{"compound": "the reaction AlH(CH3)2* → Al(CH3)2* + H* on Al-terminated Al3Ti(110) precovered with 6.4 I per nm²", "system": "1.4 nm² cell", "method": "optB88-vdW//rev-vdW-DF2", "remark": "the same calculation in rev-vdW-DF2 missed its lab check on clean surfaces' barriers; the layer has a lower arrangement that the search missed; the barrier may be far too high, as the path may not begin at the reactant's lowest pose; counts from the reactant's rearranged layer; the top may be too high, as its layer is in a higher form than the reactant's; it binds differently on the clean surface", "transition-state destabilization relative to the clean surface, both energies referenced to the gas (positive = less stable) [eV]": 0.44}
{"compound": "MoF5(ads) → MoF4(ads) + F(ads) on Mo(110) at a C2H5 precoverage of 3.6 nm⁻²", "system": "surface cell area 1.12 nm²", "method": "rev-vdW-DF2", "remark": "this method missed its lab check on clean surfaces' barriers", "ETS relative to the gas-phase reactant [eV]": -3.90}
{"compound": "GaN(000-1):H", "system": "reaction GeH4(g) + H* → GeH3* + H2(g) (exchange with a surface group; the molecule's Ge atom gives one of its own H atoms to the leaving group, and takes the surface's) at a surface N atom, H-covered to 0.75 monolayer, 1.05 nm² periodic surface cell", "method": "r²SCAN+rVV10", "zero-point contribution to the activation energy from an intermediate [eV]": -0.16, "ΔE_ZPE of the TS with respect to the separated reactants [eV]": -0.25, "ΔZPE_ads before reaction [eV]": 0.04, "change in the reaction energy on including ZPE, for separated reactants going to separated products [eV]": -0.19}
{"compound": "4H-SiC", "space_group": "P63mc", "system": "Cl on C's site next to Sc on Si's site, 4H polytype, charge 0, Cs symmetry", "method": "r2SCAN meta-GGA", "Cl–Si separation averaged over 2 neighbours of the defect's chlorine atom (96-site supercell, single-k-point sampling) [Å]": 2.249, "net spin magnetic moment [Bohr magnetons]": 0}
{"compound": "oxygen vacancy near the a-ZrO2/a-SiO2 interface", "system": "z = 1.2 Å into amorphous ZrO2, with z = 0 at interface 1", "method": "TASK", "remark": "one site in one model; one charge is only metastable; the glass itself may hold the carrier; the defect moves or rebonds away from this site; a lower structure may be missing; the same calculation in HSE06 missed its lab check", "E(+2/+1) − EV, with EV of amorphous ZrO2 [eV]": 4.77}
{"compound": "NH2 adsorbed on bare monoclinic WO3(001)", "system": "coverage 0.92 per nm², intact", "method": "r²SCAN+rVV10", "shortest interfacial N-W bond, adsorbate N to substrate W [Å]": 2.29, "length of the shortest N-H···O H-bond, measured from the adsorbate H atom to the acceptor [Å]": 2.12, "maximum adsorption-induced N–H bond length change [Å]": -0.006}
{"compound": "sixfold-coordinated site on the α-AlF3 (01-12) surface", "system": "ligand transfer F* + B(CH3)3 → CH3* + BF(CH3)2, which hands CH3 to a top Al atom (originally bonded to 6 F), 1.92 nm² surface cell", "method": "rev-vdW-DF2//r²SCAN+rVV10", "remark": "r2SCAN+rVV10 missed its lab check on barriers; a higher saddle may lie on the way; the saddle may be that of another motion", "energy barrier from the adsorbed state [eV]": 0.84, "ETS relative to the separated reactants [eV]": 0.30, "ETS − E_products(ads) [eV]": 0.96}
{"compound": "pre-reaction complex of the gas-phase ligand exchange MoH(O)2Br + BH3 → MoH2(O)2 + BH2Br", "system": "total electron spin 0", "method": "ωB97X-D3(BJ)", "length of the Mo–Br bond that is cleaved in the reaction [Å]": 2.39, "Mayer bond order of the reaction's scissile Mo–Br bond": 1.06, "length of the B–H bond that is cleaved in the reaction [Å]": 1.53, "Mayer bond order of the reaction's scissile B–H bond": 0.27, "r_Mo–H (bond formed during the reaction) [Å]": 1.74, "Mo-H MBO (bond formed on reaction)": 0.66}
{"compound": "Ge (Fd-3m) with Mg on 1.56% of the Ge sites (6.8×10²⁰ cm⁻³)", "system": "periodic array of neutral dopants, at the undoped r2SCAN lattice, no spin-orbit coupling, conduction band edge taken at L", "method": "HSE06 on r²SCAN geometries", "remark": "not checked against measurements", "EV − EF (undoped host with the same number of holes in jellium) [eV]": 0.495}
{"compound": "Mg3CdTe4", "space_group": "P-43m", "system": "Sb on Cd's site, an ordered alloy", "method": "DD-RSH-CAM", "zero-phonon energy for hole capture at a centre of charge 0 [eV]": 1.98, "E_rel (h⁺ capture at q = 0) [eV]": 0.88, "average phonon energy ⟨ħω⟩ for hole trapping at a defect of charge 0 [meV]": 13, "lower limit on the Huang–Rhys factor for hole capture by a center of charge 0": 65.0, "classical barrier height Eb for nonradiative h⁺ capture at q = 0 [eV]": 0.35, "luminescence peak if a centre of charge 0 captures a hole radiatively [eV]": 1.10}
{"compound": "interstitial F in a stack of amorphous HfO2 sandwiched between TiN(001) electrodes", "system": "depth in electrode 2.2 Å (from interface 1), sheet density 8.6×10¹³ cm⁻²", "method": "r2SCAN meta-GGA", "remark": "one site in one model; the defect moves or rebonds away from this site; only metastable here", "shortest bond distance from the F atom, to a neighboring Ti [Å]": 2.220, "QTAIM atomic charge of F [e]": -0.87}
{"compound": "gaseous SbH(iPr)2", "system": "name: hydridodiisopropylantimony", "method": "binary-encounter-Bethe (BEB) theory on G0W0 levels//ωB97X-D3(BJ)", "remark": "not checked against measurements", "electron energy E_max at peak ionization cross section [eV]": 66}
{"compound": "cubic diamond (carbon)", "system": "substitutional Ca impurity (Ca_{C}), charge-neutral", "method": "PBEsol (partly with r²SCAN force constants) + T-matrix and Boltzmann transport", "remark": "the same calculation in r2SCAN missed its lab check; rough, as its electronic state depends on the k-points; the force constants are rough; sensitive to a small gap between the defect's levels", "lattice thermal conductivity (LTC) with 1 × 10^17 defects/cm^3 at room temperature [W/m·K]": 2290, "lattice thermal conductivity at room temperature for a defect concentration of 1 × 10¹⁸ cm⁻³ [W/m·K]": 2120, "κ_lat(300 K) at a defect concentration of 1×10¹⁹ cm⁻³ [W/m·K]": 1370, "κ_latt(300 K) at a defect concentration of 1×10²⁰ cm⁻³ [W/m·K]": 473}
{"compound": "YAl3N4", "space_group": "No. 8", "system": "K atom occupying an Y lattice site (K_{Y}), alloy with ordered site occupancies", "method": "r²SCAN with HSE06 band edges", "zero-phonon energy for hole capture at a centre of charge -2 [eV]": 1.99, "E_rel (h⁺ capture at q = -2) [eV]": 0.53, "classical barrier height Eb for nonradiative h⁺ capture at q = -2 [eV]": 0.99}
{"compound": "an extra Be atom in amorphous Ru37Ta37N26", "system": "relaxed from the largest voids, mean over sites", "method": "RPBE on r²SCAN geometries", "remark": "the same calculation in r2SCAN missed its lab check; a learned potential made the glass; single hops understate the barrier to diffusion", "lowest single-hop migration barrier [eV]": 1.09, "E_sol at the TS of the minimum-barrier hop (vs. bulk Be) [eV]": 0.84}
{"compound": "reaction Co(acac)3* → Co(acac)2* + acac* on Si-terminated CoSi2(111) precovered with 4.0 Si per nm²", "system": "1.49 nm² cell, acac: acetylacetonate", "method": "rev-vdW-DF2", "remark": "this method missed its lab check on clean surfaces' barriers; the surface itself rearranges; DFT didn't follow the whole path", "ETS − E(separately adsorbed products) [eV]": 1.64}